Calculated properties

Q: What does PBEsol give for the (100) face of orthorhombic NiGe [Pnma] (10.5 Å film) (remark: doubtful: it includes the strain energy of another functional's geometry)?
A: The surface energy per unit area is 2.13 J m⁻².

Task: estimate the MACE-MPA-0 (machine-learned potential) result for the (100) face of LaScTe [P4/nmm] (11.1 Å film).
Answer: surface energy per unit area 0.73 J m⁻²

Task: estimate the LDA result for the (110) face of Na₃Cl₂Br [I4/mmm] (8.6 Å film) (remark: doubtful: it includes the strain energy of another functional's geometry).
Answer: surface energy per unit area 0.26 J m⁻²

Q: What does PET-OMat-S (machine-learned potential) give for the (10-10) surface of TiVC2 [R-3m] (5.2 Å film)?
A: The surface energy per unit area is 3.44 J m⁻².